DFT results

At the vdW-DF2 level, ZnO(110) surface (I4/m) (5.8-Å-thick slab) shows a CBM depth below vacuum of 4.68 eV. In the lab, ZnO (P63mc) shows an electron affinity of 4.2 eV (approximate value).
According to PBEsol+DMFT, Fe$_{\mathrm{Ir}}^{×}$ in IrFeHf$_2$ (P4/mmm) (32-atom supercell) has a maximum long-time d-shell magnetic moment in the paramagnetic phase of 0.900 μ_B and a max. d-shell μ$_{inst}$ of 1.843 μ_B.
According to r2SCAN, Sc3Ag3InSe8 (R-3m) has an average DOS within approximately ±0.4 eV of the Fermi level of 0.426 states/eV per atom.
According to MS1, VZnO$_3$ (P$\bar{1}$) has a maximum site-projected spin moment of 1.001 μ_B.
According to r2SCAN, the (100) surface of Co2WSi2 (I4/mmm) (5.3 Å film) has a surface energy of 2.54 J/m².
At the HSEsol level, RhKSe$_2$(10$\bar{1}$0) surface (P$\bar{3}$m1) (9.9-Å-thick slab) shows a CBM depth below vacuum of 3.49 eV.
At the PBEsol level, Co$_4$CaAs$_2$ (P4$_2$/mnm) shows a transverse sound velocity v$_t$ of the polycrystalline aggregate of 3.388 km s⁻¹ and a Debye characteristic temperature from elastic data of 474.4 K.
According to rVV10, In substituting for Ti in W2TiMoTe8 (Pmm2) (1 in 4) has an energy of substitution of 2.77 eV.
According to SG4, V$_2$Ta$_3$N$_5$ (P$\bar{6}$m2) has an average DOS within approximately ±0.4 eV of the Fermi level of 0.133 states/eV per atom.
At the r2SCAN level, Zr$_{\mathrm{Y}}$ (next to 3 P and 3 Te) in Y$_8$P$_3$Te$_4$Se (R$\bar{3}$m) (substituted fraction x = 1/16) shows an average DOS within approximately ±0.4 eV of the Fermi level of 0.363 states/eV per atom.
According to HSE06, Al$_3$Ga$_2$In$_2$N$_7$ (Cm) has a calculated maximum bandgap in the neighbourhood of the Fermi energy of 2.563 eV and a calculated electronic gap between occupied and empty levels of 2.563 eV.
According to r2SCAN+SOC, the (010) surface of Au4Al (Cmmm) (14.6 Å film) has an average DOS within approximately ±0.2 eV of the Fermi level of 0.355 states/eV per atom.
According to MS-PBEl, TaNb$_3$Zr$_2$Ge$_4$ (Pm) has an average DOS within approximately ±0.4 eV of the Fermi level of 0.377 states/eV per atom.
At the EAM (force field) level, W$_4$TaTi$_3$(100) surface (Cmm2) (4.7-Å-thick slab) shows a surface energy of 2.32 J/m².
According to PBEsol, SnCo$_4$Sc$_5$(110) surface (P4/mmm) (6.5-Å-thick slab) has an average nearest-neighbor distance of 2.642 Å, a z$_{max}$ − z$_{min}$ of the slab's atomic positions of 4.754 Å and a minimum nearest-neighbour distance of 2.480 Å.
At the OFR2 level, Rh$_4$BaSO$_7$ (R$\bar{3}$m) (dopants far apart) shows a calculated maximum bandgap in the neighbourhood of the Fermi energy of 0.973 eV and a calculated electronic gap between occupied and empty levels of 0.049 eV.